- PtS2, two-dimensional structure: PBE unit cell dimension a 3.571 angstrom, average nearest-neighbor distance ⟨d_NN⟩ 2.400 angstrom, thickness d from the bottommost to the topmost atom 2.456 angstrom, distance from platinum to the closest atom in its first coordination shell 2.400 angstrom, longest Pt–neighbour distance in the first coordination sphere 2.400 angstrom
- BInP2 (R3m), -3.6% biaxial strain in the (0001) plane, other dimensions held: LDA calculated bandgap energy 0.0 eV
- O9Pb3Ti2Zr (P4mm): SevenNet-l3i5 (machine-learned potential) (remark: doubtful: it relaxed to a cell whose proportions differ from the given one's by over 8%; without LO-TO splitting) ω_max(Γ) 895 1/cm
- anti-CdCl2-type Cs2O (R-3m): r2SCAN hole eff. mass (directional harmonic avg.) 2.436 m0
- VSi (Amm2), +1% uniaxial strain along [001]: PBEsol calculated bandgap energy 0.0 eV
- HfN2Ti (C2): r2SCAN N(E) within ~0.4 eV of E_F 0.379 states/eV per atom
- EuSi2 (I41/amd): revPBE magnetization M 2.3 Bohr magnetons per atom
- MnSe (P4/nmm), on the lattice of FeSe: rev-vdW-DF2 magnetization M 0.7 Bohr magnetons per atom